Computed values

[harmonic transition-state theory on RPBE//rev-vdW-DF2] elementary step CH3CCH* → CH3CC* + H* at the Co/Si-terminated (110) surface of CoSi2: log10 of the forward rate coefficient in s⁻¹ at 200 °C = -3.7, log10 of the forward rate coefficient in s⁻¹ at 300 °C = -0.7, log10 of the forward rate coefficient in s⁻¹ at 400 °C = 1.5, log10 of the reverse rate coefficient in s⁻¹ per surface site at 300 °C, for unit coverages of the reacting species = 6.0, log10 of the reactive sticking coefficient at 300 °C = -4.3
[harmonic transition-state theory on rev-vdW-DF2] reaction Ru(MeCp)2* → Ru(cyclo[C(CH2)CHCHCHCH])(MeCp)* + H* on Ru(0001) precovered with 7.5 CO per nm², 1.59 nm² of surface per periodic cell (remark: this method missed its lab check on clean surfaces' barriers; may be too fast, as any rise to the separated fragments isn't counted): log10 of the forward rate coefficient in s⁻¹ at 200 °C = 10.2, log10 of the forward rate coefficient in s⁻¹ at 300 °C = 10.7, log10 of the forward rate coefficient in s⁻¹ at 400 °C = 11.0
[harmonic transition-state theory on rev-vdW-DF2] bond-breaking step CH3OH* → CH2OH* + H* on chlorine-precovered molybdenum (110), 8.9 Cl nm⁻², 1.12 nm² of surface per periodic cell (remark: this method missed its lab check on clean surfaces' barriers; the layer rearranges into a higher form than its reference, and a lower one may exist): log10 of the forward rate coefficient in s⁻¹ at 200 °C = -4.4, log10 of the forward rate coefficient in s⁻¹ at 300 °C = -1.9, log10 of the forward rate coefficient in s⁻¹ at 400 °C = -0.1, log10 of the reverse rate coefficient in s⁻¹ per surface site at 300 °C, for unit coverages of the reacting species = 9.6, log10 of the reactive sticking probability at 300 °C, assuming no blocking by the layer = -14.8
[harmonic transition-state theory on optB88-vdW//rev-vdW-DF2] reaction Rh(CH2CHCHCH2)(Cp)* → Rh(Cp)* + CH2CHCHCH2* on Rh(100) (remark: the same calculation in rev-vdW-DF2 missed its lab check on barriers; an adsorbate's ring lies on the surface, and has nearly left its metal; it probably has a faster way to split): log10 of the forward rate coefficient in s⁻¹ at 200 °C = 6.0, log10 of the forward rate coefficient in s⁻¹ at 300 °C = 7.2, log10 of the forward rate coefficient in s⁻¹ at 400 °C = 8.1
[harmonic transition-state theory on r2SCAN+rVV10//rev-vdW-DF2] bond-breaking step Al(CH3CH(CH2)CH3)Cl2_ads → Al(CH3CH(CH2)CH3)Cl_ads + Cl_ads on the Al/Ru-terminated RuAl(110) slab (remark: the same calculation in rev-vdW-DF2 missed its lab check on barriers; the slab's lower magnetic state isn't used): log10 of the forward rate coefficient in s⁻¹ at 200 °C = 10.2, log10 of the forward rate coefficient in s⁻¹ at 300 °C = 10.6, log10 of the forward rate coefficient in s⁻¹ at 400 °C = 10.9, log10 of the reverse rate coefficient in s⁻¹ per surface site at 300 °C, for unit coverages of the reacting species = 11.3, log10 of the reactive sticking coefficient at 300 °C = 0.0
[harmonic transition-state theory on rev-vdW-DF2] MoOBr(ads) → MoBr(ads) + O(ads) on Si-terminated Mo3Si(110) at an O precoverage of 8.9 nm⁻², 1.35 nm² of surface per periodic cell (remark: this method missed its lab check on clean surfaces' barriers; the surface itself rearranges; the layer has a lower arrangement that the search missed; the layer rearranges into a higher form than its reference, and a lower one may exist): log10 of the forward rate coefficient in s⁻¹ at 200 °C = 5.2, log10 of the forward rate coefficient in s⁻¹ at 300 °C = 6.6, log10 of the forward rate coefficient in s⁻¹ at 400 °C = 7.5
[harmonic transition-state theory on optB88-vdW//rev-vdW-DF2] bond scission in AlH(CH3)2* to give AlH(CH3)* and CH3* on the NiAl(110) slab terminated by Al and Ni and precovered with nickel at 22.4 atoms/nm², 0.94 nm² of surface per periodic cell (remark: the same calculation in rev-vdW-DF2 missed its lab check on clean surfaces' barriers; the surface itself rearranges; the program warned about an electronic state; the layer rearranges into a higher form than its reference, and a lower one may exist; an adsorbed state may be short-lived; it may split as it lands): log10 of the forward rate coefficient in s⁻¹ at 200 °C = 8.8, log10 of the forward rate coefficient in s⁻¹ at 300 °C = 9.5, log10 of the forward rate coefficient in s⁻¹ at 400 °C = 10.1
[harmonic transition-state theory on rev-vdW-DF2] reaction Ir(CH2CHCHCH2)(Cp)* + O* → Ir(cyclo[CCHCHCHCH])(CH2CHCHCH2)* + OH* on Ir(111) precovered with 7.4 O per nm², 1.61 nm² of surface per periodic cell (remark: this method missed its lab check on clean surfaces' barriers; may be too fast, as any rise to the separated fragments isn't counted): log10 of the forward reaction rate per site in s⁻¹ at unit coverages and 200 °C = 6.5, log10 of the forward reaction rate per site in s⁻¹ at unit coverages and 300 °C = 7.7, log10 of the forward reaction rate per site in s⁻¹ at unit coverages and 400 °C = 8.6
[harmonic transition-state theory on RPBE//rev-vdW-DF2] reaction Co(acac)3* → Co(acac)2* + acac* on Co/Si-terminated CoSi(100) precovered with 5.1 Cl per nm², 1.56 nm² cell, acac: acetylacetonate (remark: only an estimate, as no saddle converged; may be too fast, as any rise to the separated fragments isn't counted; the reactant is unbound in this method, so this means little): log10 of the forward rate coefficient in s⁻¹ at 200 °C = -33.8, log10 of the forward rate coefficient in s⁻¹ at 300 °C = -26.2, log10 of the forward rate coefficient in s⁻¹ at 400 °C = -20.8
[harmonic transition-state theory on r2SCAN+rVV10//rev-vdW-DF2] splitting of adsorbed CHCHC into adsorbed CCHC and one hydrogen adatom on the silicon-terminated (210) face of HfSi (axis lengths b < c < a) (remark: the same calculation in rev-vdW-DF2 missed its lab check on barriers): log10 of the forward rate coefficient in s⁻¹ at 200 °C = 0.6, log10 of the forward rate coefficient in s⁻¹ at 300 °C = 2.8, log10 of the forward rate coefficient in s⁻¹ at 400 °C = 4.4, log10 of the reverse rate coefficient in s⁻¹ per surface site at 300 °C, for unit coverages of the reacting species = 7.6
[harmonic transition-state theory on optB88-vdW//rev-vdW-DF2] reaction AlH(EtCp)* → Al(EtCp)* + H* on Al/Co-terminated CoAl(110) (remark: the same calculation in rev-vdW-DF2 missed its lab check on barriers; an adsorbate's ring lies on the surface, and has nearly left its metal): log10 of the forward rate coefficient in s⁻¹ at 200 °C = 12.8, log10 of the forward rate coefficient in s⁻¹ at 300 °C = 12.8, log10 of the forward rate coefficient in s⁻¹ at 400 °C = 12.9
[harmonic transition-state theory on r2SCAN+rVV10//rev-vdW-DF2] elementary step HCN* → CH* + N* at the Si/Ti-terminated (0001) surface of Ti5Si3 (remark: the same calculation in rev-vdW-DF2 missed its lab check on barriers; run without spin, with rev-vdW-DF2's change with spin added; the program warned about an electronic state): log10 of the forward rate coefficient in s⁻¹ at 200 °C = -3.6, log10 of the forward rate coefficient in s⁻¹ at 300 °C = -0.6, log10 of the forward rate coefficient in s⁻¹ at 400 °C = 1.5, log10 of the reactive sticking coefficient at 300 °C = 0.0